DFT results

Within DFT (r2SCAN), PdRhLa<sub>2</sub>Ge<sub>4</sub> [Amm2] is found to have a formation energy per atom of -0.9 eV/atom.

Al<sub>7</sub>AgSr<sub>2</sub> [P-4m2] was studied in DFT (r2SCAN), where its formation energy per atom equals -0.3 eV/atom.

Within r²SCAN+rVV10, C21H17NO [Pc] is found to have a formation energy per atom of -0.1 eV/atom.

Co<sub>3</sub>NiLa<sub>4</sub>O<sub>12</sub> [P-1] was studied in r²SCAN+U, where its formation energy per atom equals -2.5 eV/atom.

Within DFT (r2SCAN), Sn<sub>2</sub>MnTi<sub>6</sub> [P-62m] is found to have a formation energy per atom of -0.3 eV/atom.

TaAu3 [P-6m2] was studied in DFT (r2SCAN), where its formation energy per atom equals 0.0 eV/atom.

PuMn<sub>3</sub>Li<sub>2</sub>S<sub>6</sub> [C2/m] was studied in DFT (r2SCAN), where its formation energy per atom equals -1.4 eV/atom.

Na6PoO6 [R-3] was studied in DFT (r2SCAN), where its formation energy per atom equals -1.5 eV/atom.

Within DFT (r2SCAN), La<sub>2</sub>NSe [R-3m] is found to have a formation energy per atom of -1.9 eV/atom.

Within r²SCAN+rVV10, C<sub>16</sub>H<sub>10</sub>AgClN<sub>4</sub>O<sub>6</sub> [P-1] is found to have a formation energy per atom of 0.0 eV/atom.

C<sub>12</sub>H<sub>12</sub>Cl<sub>2</sub>N<sub>2</sub>Zn [P2<sub>1</sub>/m] was studied in r²SCAN+rVV10, where its formation energy per atom equals -0.2 eV/atom.

In<sub>2</sub>Mg<sub>3</sub>Ba [C2/m] was studied in DFT (r2SCAN), where its formation energy per atom equals -0.3 eV/atom.

Within DFT (r2SCAN), Ga<sub>3</sub>Ni<sub>4</sub>Mg<sub>2</sub> [Cmce] is found to have a formation energy per atom of -0.3 eV/atom.

Fe<sub>4</sub>Ba<sub>2</sub>AsP<sub>3</sub> [Amm2] was studied in DFT (r2SCAN), where its formation energy per atom equals -0.8 eV/atom.

Within DFT (r2SCAN), AlPd<sub>5</sub>Si [P4/mmm] is found to have a formation energy per atom of -0.7 eV/atom.

PdRhHf<sub>4</sub> [Cmmm] was studied in DFT (r2SCAN), where its formation energy per atom equals -0.6 eV/atom.

Within r²SCAN+rVV10, Bi<sub>2</sub>ZnSrNa<sub>2</sub> [Pmc2<sub>1</sub>] is found to have a formation energy per atom of -0.6 eV/atom.

Within DFT (r2SCAN), AlPt<sub>6</sub>Ba<sub>2</sub>Si [R-3m] is found to have a formation energy per atom of -0.9 eV/atom.

Within DFT (r2SCAN), Zr2MnB2 [P4/mbm] is found to have a formation energy per atom of -0.6 eV/atom.

Within r²SCAN+U, TiLiP<sub>2</sub>O<sub>7</sub> [P2<sub>1</sub>] is found to have a formation energy per atom of -2.7 eV/atom.

Within r²SCAN+rVV10, Pt<sub>3</sub>La<sub>3</sub>Sb<sub>4</sub> [I-43d] is found to have a formation energy per atom of -1.2 eV/atom.

Within DFT (r2SCAN), Cu<sub>6</sub>PdNi<sub>5</sub> [Immm] is found to have a formation energy per atom of 0.1 eV/atom.

Within DFT (r2SCAN), TiHfB<sub>4</sub> [Immm] is found to have a formation energy per atom of -1.1 eV/atom.

In<sub>3</sub>IrMg<sub>4</sub> [P4/mmm] was studied in DFT (r2SCAN), where its formation energy per atom equals -0.2 eV/atom.